{"formula": "CsAgZnF₅", "sg": "No. 15", "xc": "r²SCAN", "formation energy [eV/atom]": -2.25}
{"formula": "Ni₉O₁₀", "sg": "No. 12", "xc": "r2SCAN+U", "formation energy [eV/atom]": -1.12}
{"formula": "Ta₂Os₃Be", "sg": "No. 194", "xc": "r²SCAN", "formation energy [eV/atom]": -0.21}
{"formula": "Mn₄Co₂GaSi", "sg": "No. 5", "xc": "r²SCAN", "formation energy [eV/atom]": -0.19}
{"formula": "CoZn₂Ga₂", "sg": "No. 224", "xc": "r²SCAN", "formation energy [eV/atom]": -0.07}
{"formula": "ZrMnCoPt", "sg": "No. 216", "xc": "r²SCAN", "formation energy [eV/atom]": -0.61}
{"formula": "rock-salt scandium(III) nitride", "experimental value": "formation enthalpy = -75 kcal/mol (298 K)", "xc": "r²SCAN", "formation energy [eV/atom]": -2.18}
{"formula": "GdCu₂Ge₂", "sg": "No. 139", "xc": "r2SCAN+rVV10", "formation energy [eV/atom]": -0.56}